Si<sub>4</sub>CGe<sub>3</sub> [R3m, rhombohedral] by GFN1-xTB (tight binding) → electronic density of states near the Fermi level (within about 0.4 eV) 0.090 states/eV per atom